First-principles data

At the r2SCAN level, a 180° domain wall of (010) orientation in ZrO2 in its polar orthorhombic Pca2_1 structure (with the tetragonal pattern reversed and the polar layers in register, which is locally Pbca, strained across the polar axis by 0% along a and -1.5% along b) (remark: not checked against measurements) shows a domain wall formation energy per unit area of -29.4 mJ/m², a barrier for the whole wall to move one step with oxygen crossing the cation plane of 166.9 mJ/m² and a wall polarization change ΔP, with oxygen crossing the cation layer of 133.5 μC/cm².
According to LDA on r2SCAN+rVV10 geometries, the 180° polarization domain wall on (11-20) in wurtzite-structure AlN ({11-20} inversion domain boundary, biaxially strained by -4% in the plane normal to [0001]) (remark: not checked against measurements) has a domain wall formation energy per unit area of 377 mJ/m² and a domain-wall motion barrier per unit wall area of 453.9 mJ/m².
At the HSE06 on r2SCAN+rVV10 geometries level, a 180° domain wall of (010) orientation in Hf0.5Zr0.5O2 in its polar orthorhombic Pca2_1 structure (with the tetragonal pattern reversed and the polar layers in register, which is locally Pbca, cations ordered in planes that alternate along c, at -2% biaxial strain across the polar axis) (remark: not checked against measurements) shows a domain wall formation energy per unit area of -50.5 mJ/m² and a barrier for the whole wall to move one step with oxygen crossing the cation plane of 216.9 mJ/m².
According to PBEsol, a 180° domain wall of (010) orientation in HfO2 in its polar orthorhombic Pca2_1 structure (wall preserving the tetragonal pattern but offsetting the polar layers by half a cell, Δa/a = 0% and Δb/b = +1.5% at right angles to the polar axis) (remark: not checked against measurements) has a domain wall formation energy per unit area of 343.2 mJ/m², a coherent domain-wall motion barrier per step, with O kept in its cation tetrahedron of 65.0 mJ/m² and a change in polarization across the wall, with oxygen staying in its cation tetrahedron of 104.4 μC/cm².
According to LDA on r2SCAN+rVV10 geometries, the 180° domain wall on (11-20) in wurtzite SiC (the armchair inversion boundary, at +4% biaxial strain across the polar axis) (remark: not checked against measurements) has a domain wall formation energy per unit area of 449.6 mJ/m² and a domain-wall motion barrier per unit wall area of 471.2 mJ/m².
According to HSE06 on r2SCAN+rVV10 geometries, the 180° polarization domain wall on (21-30) in wurtzite-structure ZnO (IDB* inversion domain boundary, kinks every 2½ unit cells, wall step by motion of these kinks) (remark: not checked against measurements) has a domain wall formation energy per unit area of 163.4 mJ/m² and a domain-wall motion barrier per unit wall area of 86.8 mJ/m².